{"formula": "(101)-oriented tetragonal NbPt3Al2 surface", "sg": "P4/mmm", "case": "8.2 Å film", "xc": "PBEsol", "DOS within ~0.2 eV of EF [states/eV per atom]": 0.457}
{"formula": "(10-10)-oriented rhombohedral Mg5Zn surface", "sg": "R32", "case": "7.7 Å film", "xc": "r2SCAN", "DOS within ~0.2 eV of EF [states/eV per atom]": 0.401}